First-principles data

Formula & Case & Theory & Remark & net Bader charge of the cobalt atom in the ground state [e] & Bader charge of Co with the core hole (hole charge included) [e] & Local spin moment m$_{s}$(Co) in the ground state [Bohr magnetons] & Local spin moment of Co in the presence of the core hole [Bohr magnetons] \\
\hline
clean Co(0001) & surface Co atom (bonded to 9 Co, and to Mo of the adsorbate; 0.1 Å below the adsorbate-free surface's top heavy atom) beside intact adsorbed MoO2Cl2, adsorbed at a surface density of 1.19 × 10¹⁴ per cm² & r2SCAN on r2SCAN+rVV10 geometries & partly dissociated, with a bond stretched by over 18%; at best metastable, as a reacted form is lower & -0.12 & -0.19 & 1.60 & 0.30 \\